Computed values

Within HSE06 ΔSCF on r²SCAN+rVV10 geometries, a surface Zr atom (bonded to 6 O, and to Cl of the adsorbate; 1.5 Å below the adsorbate-free surface's top heavy atom; one of 2 alike) beside intact adsorbed AlCl3 on hydroxyl-covered monoclinic ZrO₂(-111) with a bridging OH density of 4.5 × 10¹⁴ cm⁻² (coverage 0.75 per nm²) (remark: its lab check passed, but had no case like this; a bond of the surface opens; less sure for a transition metal in a compound) is found to have a core-level Zr 3d5/2 binding-energy shift (relative to the substrate's own line) of 0.05 eV.